First-principles data

La3RuSn, (010)-cut slab, about 7 Å thick (on the ordered crystal's own axes); HSE; density of states within about 0.2 eV of the Fermi level 0.556 states/eV per atom
NbTe2 (#187), isolated sheet, 3 layers; r2SCAN+D3(BJ); density of states within about 0.2 eV of the Fermi level 0.940 states/eV per atom
Pd3S2 (10-11) surface (#155), 4.4 Å film; GGA-PBEsol; density of states within about 0.2 eV of the Fermi level 0.497 states/eV per atom
YCu2Si2 (#139); OFR2; density of states within about 0.2 eV of the Fermi level 0.235 states/eV per atom
Mg4PdAl, (100)-cut slab, about 10 Å thick; MS-B86bl (remark: doubtful); density of states within about 0.2 eV of the Fermi level 0.442 states/eV per atom
NiCu5 (11-20) surface (#164), 3.8 Å film; GGA-PBEsol (remark: doubtful); density of states within about 0.2 eV of the Fermi level 0.540 states/eV per atom
AgCu5Zn4 (101) surface (#123), 11.4 Å film; LDA (remark: doubtful: the k-mesh, or the interpolation on it, may be too coarse); density of states within about 0.2 eV of the Fermi level 0.254 states/eV per atom
BaNi2Ga2 (100) surface (#139), 8.3 Å film; HSE; density of states within about 0.2 eV of the Fermi level 0.431 states/eV per atom
Fe2Al (#164); HSE; density of states within about 0.2 eV of the Fermi level 0.221 states/eV per atom; spin polarisation near the Fermi level 14.98 %; largest spin moment on one atom 2.764 μB
In2SbSe (110) surface (#123), 11.9 Å film; r2SCAN+D4+SOC (remark: doubtful); density of states within about 0.2 eV of the Fermi level 0.304 states/eV per atom
Nb4CrN5 (100) surface (#87), 10.3 Å film; HSE (remark: doubtful); density of states within about 0.2 eV of the Fermi level 0.226 states/eV per atom
CaMg3Cu3 (P63/m), (0001) surface, 4.2 Å film; SG4 (remark: doubtful); density of states within about 0.2 eV of the Fermi level 0.444 states/eV per atom
MnAu4Ag (101) surface (#123), 12.5 Å film; HSE (remark: not the ground state); density of states within about 0.2 eV of the Fermi level 0.249 states/eV per atom; largest spin moment on one atom 4.522 μB
LaPd4Sn2 (I4/mcm), (101) surface, 14.6 Å film; r2SCAN+D3(BJ)-ATM; density of states within about 0.2 eV of the Fermi level 0.490 states/eV per atom
TiV (#129); GGA-PBEsol; density of states within about 0.2 eV of the Fermi level 1.589 states/eV per atom; mean Fermi velocity 2.952 10⁵ m/s; shear modulus (Hill average) 35.19 GPa; Young's modulus (Hill average) 97.54 GPa; elastic constant C11 236.3 GPa; elastic constant C12 92.27 GPa
Sc5BiTe4 (Immm), (010) surface, 11.7 Å film; LDA; density of states within about 0.2 eV of the Fermi level 0.742 states/eV per atom
Pd3Se2 (0001) surface (#155), 5.2 Å film; optB88-vdW; density of states within about 0.2 eV of the Fermi level 1.059 states/eV per atom
ordered NbNiGe0.5Si0.5 (010) surface (#26), 14.2 Å film; GGA-PBEsol; density of states within about 0.2 eV of the Fermi level 0.774 states/eV per atom
TiRu5Si4 (101) surface (#123), 8.6 Å film; HISS; density of states within about 0.2 eV of the Fermi level 0.285 states/eV per atom
TiNb2N3 (#187); HSE; density of states within about 0.2 eV of the Fermi level 0.274 states/eV per atom
Ge9C (010) surface (#8), 5.8 Å film; HSE03; density of states within about 0.2 eV of the Fermi level 0.266 states/eV per atom
ordered Mg0.6Zn0.4 (100) surface (#71), 4.4 Å film; r2SCAN+D3(BJ) (remark: doubtful); density of states within about 0.2 eV of the Fermi level 0.407 states/eV per atom
Pt4PdNi5 (P4/mmm), (101) surface, 10.6 Å film; vdW-DF2; density of states within about 0.2 eV of the Fermi level 1.472 states/eV per atom; spin polarisation near the Fermi level -46.47 %; largest spin moment on one atom 0.791 μB
Mo2RuNi, (100)-cut slab, about 8 Å thick ({110} on the underlying tetragonal axes), with Ag for the outermost Ni; GGA-PBEsol; density of states within about 0.2 eV of the Fermi level 1.014 states/eV per atom